PBEsol predicts that P diffusion in bulk Mo (remark: the same calculation in r2SCAN missed its lab check) has an Arrhenius activation energy for diffusion, including any point-defect formation term of 3.91 eV.
PBEsol predicts that Cu diffusion in bulk Al (remark: the same calculation in r2SCAN missed its lab check) has an Arrhenius activation energy for diffusion, including any point-defect formation term of 1.34 eV.
PBEsol predicts that volume diffusion of nitrogen in iridium (remark: the same calculation in r2SCAN missed its lab check) has an Arrhenius activation energy for diffusion, including any point-defect formation term of 2.10 eV.
r2SCAN gives Al diffusion along the coincidence-site-lattice interface between Cu(111) and Ru(0001) (matched at 13:12 surface cells, rotated by 16.1°, Ru strained by -2.7% and -2.7%) (remark: this method missed its lab check; an idealized interface) a diffusion activation energy along [-101], including any defect formation of 1.61 eV, a diffusion activation energy along [1-21], including any defect formation of 1.61 eV, an activation energy difference relative to bulk diffusion, along the easiest direction of -0.27 eV and a difference between grain-boundary and bulk activation energies plus segregation energy (lowest-barrier direction) of -0.64 eV.
PBEsol gives N diffusion along the coincidence interface of Ru(0001) with Ti(0001) (matched at 16:13 surface cells, rotated by 13.9°, Ti strained by 2.2% and 2.2%) (remark: the same calculation in r2SCAN missed its lab check; an idealized interface; the defect probably lies lower away from the interface) a diffusion activation energy along [2-1-10], including any defect formation of 0.39 eV, a diffusion activation energy along [01-10], including any defect formation of 0.39 eV, an activation energy difference relative to bulk diffusion, along the easiest direction of -0.67 eV and a difference between grain-boundary and bulk activation energies plus segregation energy (lowest-barrier direction) of -4.39 eV.
RPBE gives Ta diffusing along the (10-13)[1-210] STGB of hcp Ru (remark: the same calculation in r2SCAN missed its lab check) a diffusion activation energy along [1-210], including any defect formation of 3.25 eV, a diffusion activation energy along [30-3-2], including any defect formation of 4.71 eV, an activation energy difference relative to bulk diffusion, along the easiest direction of -1.50 eV and a difference between grain-boundary and bulk activation energies plus segregation energy (lowest-barrier direction) of -2.04 eV.
r2SCAN predicts that migration of zirconium in the plane of the coincidence interface between Rh(111) and the Ti-terminated (111) face of TiN (matched at 16:13 surface cells, rotated by 13.9°, TiN strained by -0.4% and -0.4%) (remark: this method missed its lab check; an idealized interface; metastable, as the host can rebuild around the defect) has a diffusion activation energy along [-101], including any defect formation of 3.10 eV, a diffusion activation energy along [1-21], including any defect formation of 3.10 eV, an activation energy difference relative to bulk diffusion, along the easiest direction of -0.36 eV and a difference between grain-boundary and bulk activation energies plus segregation energy (lowest-barrier direction) of -0.31 eV.
RPBE gives nickel grain-boundary diffusion along the CSL Σ5 (210)[001] symmetric tilt boundary in face-centred cubic rhodium (remark: the same calculation in r2SCAN missed its lab check) a diffusion activation energy along [001], including any defect formation of 1.41 eV, a diffusion activation energy along [1-20], including any defect formation of 1.94 eV, an activation energy difference relative to bulk diffusion, along the easiest direction of -1.79 eV and a difference between grain-boundary and bulk activation energies plus segregation energy (lowest-barrier direction) of -1.98 eV.
r2SCAN predicts that volume diffusion of chromium in copper (remark: this method missed its lab check) has an Arrhenius activation energy for diffusion, including any point-defect formation term of 1.89 eV.
r2SCAN gives hydrogen diffusion along the CSL heterointerface of Ru(0001) and N-terminated TiN(111) (matched at 16:13 surface cells, rotated by 13.9°, TiN strained by 0.3% and 0.3%) (remark: this method missed its lab check; an idealized interface) a diffusion activation energy along [2-1-10], including any defect formation of 0.67 eV, a diffusion activation energy along [01-10], including any defect formation of 0.67 eV, an activation energy difference relative to bulk diffusion, along the easiest direction of 0.15 eV and a difference between grain-boundary and bulk activation energies plus segregation energy (lowest-barrier direction) of 0.19 eV.
rev-vdW-DF2 gives S diffusion along the coherent interface of Cu(111) with two sheets of h-BN (matched at 1:1 surface cells, rotated by 0°, BN strained by 0.7% and 0.7%) (remark: the same calculation in r2SCAN missed its lab check; an idealized interface) a diffusion activation energy along [-101], including any defect formation of 0.90 eV, a diffusion activation energy along [1-21], including any defect formation of 0.90 eV, an activation energy difference relative to bulk diffusion, along the easiest direction of -0.53 eV and a difference between grain-boundary and bulk activation energies plus segregation energy (lowest-barrier direction) of -1.81 eV.
r2SCAN gives Ta diffusion along the coincidence interface of Rh(111) with Si-terminated 3C-SiC(111) (matched at 4:3 surface cells, rotated by 30°, SiC strained by 0.7% and 0.7%) (remark: this method missed its lab check; an idealized interface) a diffusion activation energy along [-101], including any defect formation of 3.27 eV, a diffusion activation energy along [1-21], including any defect formation of 3.27 eV, an activation energy difference relative to bulk diffusion, along the easiest direction of -0.44 eV and a difference between grain-boundary and bulk activation energies plus segregation energy (lowest-barrier direction) of -0.55 eV.
RPBE gives Co diffusion along the coincidence interface of Cu(111) with N-terminated WC-type TaN(0001) (matched at 4:3 surface cells, rotated by 30°, TaN strained by -0.6% and -0.6%) (remark: the same calculation in r2SCAN missed its lab check; an idealized interface) a diffusion activation energy along [-101], including any defect formation of 0.92 eV, a diffusion activation energy along [1-21], including any defect formation of 0.92 eV, an activation energy difference relative to bulk diffusion, along the easiest direction of -0.93 eV and a difference between grain-boundary and bulk activation energies plus segregation energy (lowest-barrier direction) of -1.33 eV.
r2SCAN gives interfacial diffusion of Ta at the Cu(111)/β-Si3N4(0001) coincidence interface (matched at 9:1 surface cells, rotated by 0°, Si3N4 strained by -0.3% and -0.3%) (remark: this method missed its lab check; an idealized interface) a diffusion activation energy along [-101], including any defect formation of 1.36 eV, a diffusion activation energy along [1-21], including any defect formation of 1.36 eV, an activation energy difference relative to bulk diffusion, along the easiest direction of -0.52 eV and a difference between grain-boundary and bulk activation energies plus segregation energy (lowest-barrier direction) of -1.20 eV.
r2SCAN gives fluorine diffusion along the CSL heterointerface of W(110) and N-terminated TiN(111) (matched at 14:13 surface cells, rotated by 0.8°, TiN strained by 0.8% and -2.2%) (remark: this method missed its lab check; an idealized interface; metastable, as the host can rebuild around the defect) a diffusion activation energy along [-111], including any defect formation of 3.14 eV, a diffusion activation energy along [1-12], including any defect formation of 3.14 eV, an activation energy difference relative to bulk diffusion, along the easiest direction of 2.19 eV and a difference between grain-boundary and bulk activation energies plus segregation energy (lowest-barrier direction) of -1.63 eV.
rev-vdW-DF2 gives Cl diffusion along the coincidence interface of Ir(111) with two sheets of graphene (matched at 13:16 surface cells, rotated by 13.9°, graphene strained by -0.5% and -0.5%) (remark: the same calculation in r2SCAN missed its lab check; an idealized interface) a diffusion activation energy along [-101], including any defect formation of 0.59 eV, a diffusion activation energy along [1-21], including any defect formation of 0.59 eV, an activation energy difference relative to bulk diffusion, along the easiest direction of -2.60 eV and a difference between grain-boundary and bulk activation energies plus segregation energy (lowest-barrier direction) of -6.79 eV.
r2SCAN gives volume diffusion of oxygen in tungsten (remark: this method missed its lab check) an Arrhenius activation energy for diffusion, including any point-defect formation term of 0.17 eV.
PBEsol gives Mg diffusion along the Si-terminated 3C-SiC(111)/Cu(111) coincidence interface (matched at 13:9 surface cells, rotated by 13.9°, SiC strained by -1.4% and -1.4%) (remark: the same calculation in r2SCAN missed its lab check; an idealized interface) a diffusion activation energy along [-101], including any defect formation of 1.89 eV, a diffusion activation energy along [1-21], including any defect formation of 1.89 eV, an activation energy difference relative to bulk diffusion, along the easiest direction of 0.01 eV and a difference between grain-boundary and bulk activation energies plus segregation energy (lowest-barrier direction) of -0.20 eV.
PBEsol gives migration of boron in the plane of the coincidence interface between Ir(111) and the N-terminated (111) face of TiN (matched at 16:13 surface cells, rotated by 13.9°, TiN strained by 0.8% and 0.8%) (remark: the same calculation in r2SCAN missed its lab check; an idealized interface) a diffusion activation energy along [-101], including any defect formation of 1.47 eV, a diffusion activation energy along [1-21], including any defect formation of 1.47 eV, an activation energy difference relative to bulk diffusion, along the easiest direction of -1.03 eV and a difference between grain-boundary and bulk activation energies plus segregation energy (lowest-barrier direction) of -2.56 eV.
PBEsol predicts that Bi diffusion along the coincidence interface between Rh (111) and the Al-terminated (0001) face of α-Al2O3 (matched at 3:1 surface cells, rotated by 30°, Al2O3 strained by -2.2% and -2.2%) (remark: the same calculation in r2SCAN missed its lab check; an idealized interface; the cell's two interfaces act on each other across the thin layer) has a diffusion activation energy along [-101], including any defect formation of 2.49 eV, a diffusion activation energy along [1-21], including any defect formation of 2.49 eV, an activation energy difference relative to bulk diffusion, along the easiest direction of -1.02 eV and a difference between grain-boundary and bulk activation energies plus segregation energy (lowest-barrier direction) of -2.34 eV.
RPBE gives Cu self-diffusion along the coincidence interface of Cu(111) with O-terminated α-Al2O3(0001) (matched at 13:4 surface cells, rotated by 13.9°, Al2O3 strained by -4.2% and -4.2%) (remark: the same calculation in r2SCAN missed its lab check; an idealized interface; may depend on the cell's width; not relaxed in its magnetic state) a diffusion activation energy along [-101], including any defect formation of 0.92 eV, a diffusion activation energy along [1-21], including any defect formation of 0.92 eV and an activation energy difference relative to bulk diffusion, along the easiest direction of -0.77 eV.
PBEsol predicts that W diffusion along the coincidence interface of Ru(0001) with bcc Ta(110) (matched at 6:5 surface cells, rotated by 19.5°, Ta strained by 0.2% and -1.8%) (remark: the same calculation in r2SCAN missed its lab check; an idealized interface; metastable, as the host can rebuild around the defect) has a diffusion activation energy along [2-1-10], including any defect formation of 4.29 eV, a diffusion activation energy along [01-10], including any defect formation of 4.45 eV, an activation energy difference relative to bulk diffusion, along the easiest direction of -1.26 eV and a difference between grain-boundary and bulk activation energies plus segregation energy (lowest-barrier direction) of -1.37 eV.
r2SCAN+rVV10 gives H diffusion along the coincidence interface of Cu(111) with two sheets of graphene (matched at 12:13 surface cells, rotated by 16.1°, graphene strained by -1.5% and -1.5%) (remark: the same calculation in r2SCAN missed its lab check; an idealized interface) a diffusion activation energy along [-101], including any defect formation of 0.19 eV, a diffusion activation energy along [1-21], including any defect formation of 0.19 eV, an activation energy difference relative to bulk diffusion, along the easiest direction of -0.20 eV and a difference between grain-boundary and bulk activation energies plus segregation energy (lowest-barrier direction) of -0.87 eV.
r2SCAN predicts that H diffusion along the coincidence interface of Mo(110) with TiN(001) (matched at 12:10 surface cells, rotated by 26.2°, TiN strained by -1.9% and -4.1%) (remark: this method missed its lab check; an idealized interface) has a diffusion activation energy along [-111], including any defect formation of 0.57 eV, a diffusion activation energy along [1-12], including any defect formation of 0.57 eV, an activation energy difference relative to bulk diffusion, along the easiest direction of 0.40 eV and a difference between grain-boundary and bulk activation energies plus segregation energy (lowest-barrier direction) of -0.54 eV.
PBEsol predicts that O diffusion along the Σ3 (112)[1-10] symmetric tilt grain boundary in bcc Nb (remark: the same calculation in r2SCAN missed its lab check) has a diffusion activation energy along [1-10], including any defect formation of 1.53 eV, a diffusion activation energy along [11-1], including any defect formation of 1.53 eV, an activation energy difference relative to bulk diffusion, along the easiest direction of 0.45 eV and a difference between grain-boundary and bulk activation energies plus segregation energy (lowest-barrier direction) of 0.16 eV.